Crystal; Space group; Case; Theory; Remark; Lowest stable charge state [e]
HfSiO4; I41/amd; substitutional platinum impurity at the hafnium site (Pt_Hf); hybrid DFT (HSE06); a further charge may be stable; -4